Q: What does r2SCAN + SOC give for Nb3Mo2Fe (Cmmm)?
A: The m_orb(Fe) for M ∥ c is 0.056 μB and the orbital magnetic moment of iron with spins along the b axis is 0.055 μB.